Simulation summary

crystal & case & theory & remark & stable charge across the gap of Si0.75Ge0.25 [e] \\
\hline
near-interface V_O, SiO$_{2}$ on Si-strained Si$_{0.75}$Ge$_{0.25}$(110) & 5.1 Å from interface 1 in a-SiO$_{2}$, coordinated by 2 Si & HISS & one site in one model; shallow levels aren't counted & 0.00 \\